Compound  Space group  System  Theory  Result
TiNbGaC  P63mc  neutral Ga_i, 32-atom supercell  r²SCAN  greatest distance moved by any host atom 0.863 Å
P2S3  Pmn21  two-dimensional crystal, 4-layer  r2SCAN+D3(BJ)  cleaving energy 0.23 J/m^2